With r2SCAN, we obtain for substitutional Ag on the Al site at the Σ5 (310)[001] symmetric tilt grain boundary in L1₂-ordered Al₃Sc (Al substitutional site, 1.2 Å off the boundary plane, 1 solute/1.06 nm²) (remark: not checked against measurements) a segregation energy from substitutional solution in the Al₃Sc bulk (negative when the solute is bound) of -0.26 eV.